Calculated properties

1. HAuO2 [Pnma], at 10 GPa: SCAN (remark: doubtful: it includes the strain energy of another functional's geometry) H − H(Pmn21) -137.0 meV/atom